wurtzite Al0.67Sc0.33N co-doped with Zn (4.17% of cation sites) and Hf (4.17% of cation sites), unstressed, disorder represented by a single Al28Sc16Hf2Zn2N48 quasirandom cell
functional: r2SCAN meta-GGA
static dielectric constant perpendicular to c at fixed strain: 9.78
ε33^S (static): 13.78

hexagonal silicon carbide (SiC) (P63mc, no. 186), Cu on Si's site at the C core of the basal 90° Shockley partial, 4H polytype, Burgers vector 1/3⟨1-100⟩, line along ⟨11-20⟩, glide plane (0001), core structure: glide set, with the double-period reconstruction, one defect per 12.3 Å of line
functional: r2SCAN meta-GGA
dNN(Cu) at the dislocation core, q = -1: 1.92 Å
Löwdin atomic charge of Cu at the dislocation core (defect charge state -1): 1.06 e
distance from the dislocation core center to the most stable site, q = -1: 0.7 Å
excess Voronoi cell volume in the defect-free core at its preferred segregation site (charge state -1): 5.9 %

Si dangling-bond defect with one Si-Ge and two Si-Si back bonds near the interface between nitrided SiO2 and (110)-oriented Si0.75Ge0.25 epitaxially strained to Si, 0.6 Å into the Si0.75Ge0.25 from interface 1, total charge 0, reaction: Si• + H2 → Si-H + H
functional: LC-ωPBE
remark: one path at one site in one model; the released atom ends up bonded, not free; an end point may not be fully relaxed; the same calculation in HSE06 missed its lab check
initial-state energy relative to the isolated neutral dangling bond and gas-phase H2: 0.29 eV
asymptotic reaction energy (separated reactants to separated products): 0.96 eV

monoclinic hafnia (P21/c, no. 14), O vacancy, charge +1, spin 1/2, on the O site with 3 Hf at a mean 2.08 Å, about C1 symmetry, nucleus: Hf with 7 O at 2.04 to 2.25 Å, 3.39 Å from the atom with the most spin
functional: HSE06 hybrid DFT
N↑ − N↓ in the atom's Voronoi cell: 0.004 electrons
integrated d spin density inside the atomic PAW sphere: 0.004 electrons

amorphous SiO2 with 4.1 OH/nm², band of the symmetric C-H stretch of CH3 bonded to Si (2 modes per cell) at the reacting site after the step O-H* + SiMe3(NMe2) → O-SiMe2(NMe2)* + CH4, slab model with a cell area of 1.5 nm²
functional: DFT (PBEsol)
remark: such values missed their lab check in r2SCAN+rVV10; one small patch, and a learned potential made the glass; the product may have lower forms
intensity-weighted average harmonic wavenumber: 2943 cm-1

amorphous InGaZnO4 of low density (5.24 g/cm³), O atom (bonded to 1 In and 2 Zn; 2.64 Å from the defect) at an O vacancy holding two H (charge +2; as one H on metal and a hydroxyl; the missing O was bonded to 2 Ga and 1 Zn; nearest metals Ga at 1.8 Å, Zn at 2.0 Å, Ga at 2.7 Å, Zn at 3.1 Å and Zn at 3.6 Å)
functional: r2SCAN meta-GGA
remark: not checked against measurements; a learned potential made the glass; without the cell's charged background, about 0.2 eV higher per unit of positive charge; with the core hole its sign may differ
initial-state O 1s core-level binding energy shift relative to the O average in the defect-free film: -0.43 eV
initial-state oxygen 1s core-electron binding energy minus that of the same atom without the defect: 0.16 eV

CCHCHCHCC + O → CCCHCHCC + OH reaction with all species adsorbed on Mo(321)
functional: RPBE//rev-vdW-DF2
remark: not checked against measurements
reaction energy with each species adsorbed separately: 0.34 eV

clean Cu(110) surface, butanethiol adsorbed, 1.08 nm² surface unit cell, gas-phase pressure of 10 Pa
functional: transition-state theory on rev-vdW-DF2//r²SCAN+rVV10
remark: this method missed its lab check on desorption
log10 of the equilibrium fractional coverage by the intact molecule at 250 °C, ignoring reactions: -3.6

Mo2N (I41/amd), interstitial Cu
functional: r2SCAN meta-GGA
Bader charge on Cu: -0.61 e
local magnetic moment on Cu: 0.0 μ_B
relaxation volume ΔV_rel: 13.4 Å3
minimum Cu-Mo distance: 2.30 Å
minimum Cu-N distance: 2.87 Å

amorphous TiO2 with 4.1 OH per nm², H2O adsorbed on a full inhibitor layer of butylphosphonic acid (bound by BuPO3H2 + OH* → PC4H10O3* + H2O; 3.4 per nm²), 1.46 nm² cell
functional: transition-state theory on rev-vdW-DF2//r²SCAN+rVV10
remark: r2SCAN+rVV10 missed its lab check on layers' densities and losses; one patch of a glass that a learned potential made
Arrhenius desorption activation energy of the intact molecule at 250 °C: 0.55 eV
150 °C rate constant for desorption as the intact molecule, as log10(k/s⁻¹): 9.5
250 °C rate constant for desorption as the intact molecule, as log10(k/s⁻¹): 10.7
350 °C rate constant for desorption as the intact molecule, as log10(k/s⁻¹): 11.5
450 °C rate constant for desorption as the intact molecule, as log10(k/s⁻¹): 12.1

near-interface C dangling bond backed by three Si, Al2O3 on 4H-SiC(0001), 1.0 Å into the 4H-SiC from interface 2, the C face, (000-1), of 4H-SiC against Al2O3, total charge +1, reaction: among the atoms of C-H + H in a bond of the channel, a step that breaks C-Si, C-H and Si-H and forms C-H, C-Si and O-Al
functional: HSE06 hybrid DFT
remark: one path at one site in one model; a more direct path may be much lower; this method missed its lab check
energy of the transition state relative to the neutral dangling bond alone, H2 in the gas and a hole at the valence edge of 4H-SiC: -1.06 eV

hydroxylated tetragonal SrTiO3(001), SrO-ended, with 3.3 OH that bridge two Sr and 3.3 lattice OH per nm², etch step HCl(g) → Cl (on 2 Sr) + H (on 1 OH) (HCl splitting its H-Cl bond, starting over Sr and O), in-plane supercell area: 1.21 nm2
functional: ωB97M-V//r²SCAN+rVV10
remark: not checked against measurements; the surface is metastable, as it has a lower form
reaction energy from the separated reactants to the product: -1.75 eV
net energy change ΔE from infinitely separated reactants to the lowest-energy product structure found for the same dissociation (whether or not bonded as in the equation): -2.15 eV

gaseous CuC14H25N2O in the saturated vapor over solid Cu2(C14H25N2O)2 (C14H25N2O has SMILES COC(=NC1CCCCC1)[N-]C1CCCCC1), molecular crystal, space group P21/c, 2 formula units per primitive cell
functional: rev-vdW-DF2
remark: this method missed its lab check on differences between like compounds; melting and decomposition are ignored; this method overstates metal-organics' vapor pressures, on average over tenfold; a very soft mode may overstate the entropy and pressure; this functional's sublimation energies depend on the pseudopotentials
mole fraction x at the 1 Torr vapor-pressure temperature: 1.5e-16

amorphous In-Zn oxide (In:Zn = 2:1), In atom (bonded to 5 O at 2.04 to 2.24 Å) (the higher in coupling of 2 such), defect-free, quenched sample 2
functional: LAK on r²SCAN geometries
remark: such values missed their lab check, which had only other elements; a learned potential made the glass
indium-115 quadrupolar coupling C_Q: 175 MHz

the gas-phase dissociative ionization e⁻ + GaCl3(C2H4) → GaCl2(C2H4) + Cl⁺ + 2 e⁻
functional: PBE0-D3(BJ)//ωB97X-D3(BJ)
remark: not checked against measurements
thermochemical onset at 0 K: 16.94 eV

RuOF2* → RuOF* + F* on Ru(0001)
functional: r²SCAN+rVV10//rev-vdW-DF2
remark: the same calculation in rev-vdW-DF2 missed its lab check; may be bound too weakly, as this method favours another spin
barrier height from the adsorbed reactant to the transition state: 0.29 eV
Ea,app (from the gas-phase reactant): -4.35 eV

gas-phase dissociative electron attachment e⁻ + SiF(OMe) → SiF⁻ + OCH3
functional: r²SCAN-D4//ωB97X-D3(BJ)
remark: not checked against measurements
thermochemical onset at 0 K: 3.71 eV

Al-terminated Al3Ti(110) surface with one Al atom at 1.1 Å depth replaced by Ga
functional: rev-vdW-DF2
remark: this method missed its lab check on pure metals
Ga-on-Al defect formation energy E_f (chemical potentials: gas-phase GaH3 − 3/2 H2 for Ga, elemental solid for Al): -1.56 eV
E_seg (vs. equivalent site 4.0 Å deep, negative when this site is preferred): 0.00 eV

cubic cobalt disilicide (CoSi2) (Fm-3m, no. 225), CaF2-type, under uniaxial tensile stress along [100]
functional: r2SCAN meta-GGA
remark: run without spin, though a magnetic state lies lower at the highest stress
volumetric strain at a tensile strain of 1%: 0.2 %
volumetric strain at a tensile strain of 2.5%: 0.6 %
volumetric strain at a tensile strain of 5%: 1.2 %
volumetric strain at a tensile strain of 7.5%: 1.9 %
volumetric strain at a tensile strain of 10%: 2.6 %
volumetric strain at a tensile strain of 12.5%: 3.2 %

aqueous etch step in which HF2⁻ breaks the Si-O bond of the Si(CH3)3-OSi(OH)3 cluster (a model for a silylated oxide or low-k layer), explicit solvation by 3 further H2O, 1 mol dm⁻³ etchant, by an associative mechanism
functional: ωB97M-V/C-PCM//B3LYP-D4
remark: this method missed its lab check; in ωB97M-V/SMD it lies below a neighboring minimum, so is no barrier from that side
Gibbs activation energy ΔG‡ of TS1 measured from the separate reactants (2 H transfers with formation of the Si-F bond, 25 °C): 88.2 kJ/mol
G(TS2) − G(separated reactants) for Si–O bond breaking with H transfer at 25 °C: 75.6 kJ/mol

Ti(N(CH3)2)4 adsorbed on Si-terminated TiSi(210) (axes b < c < a)
functional: rev-vdW-DF2
remark: this method missed its lab check; some starts fell apart, so it may be short-lived
adsorption energy, with more negative values meaning stronger binding: -1.87 eV
ΔE_form (ref. Ti(s), CH4(g), NH3(g), H2(g)): 3.93 eV

CHCHCC(C)O + O → CCHCC(C)O + OH reaction with all species adsorbed on Ir(211)
functional: optB88-vdW//rev-vdW-DF2
remark: the same calculation in rev-vdW-DF2 missed its lab check
ETS − EIS, with the reactants adsorbed separately as the initial state: 2.09 eV

ZrO2 in the antipolar Pbca phase with Y substituting on 6.25% of cation sites and O-site vacancies on 1.56% (compensating) plus 1.56% (uncompensated) of O sites, unstressed, disorder represented by a single Zr30Y2O62 quasirandom cell
functional: r2SCAN meta-GGA
remark: not checked against measurements
computed band gap (counting any defect levels): 1.55 eV

dissociative electron attachment to gas-phase Mg(CF3)Cl forming CF3⁻ and MgCl
functional: ωB97M-V//ωB97X-D3(BJ)
remark: not checked against measurements
thermochemical onset at 0 K: 1.07 eV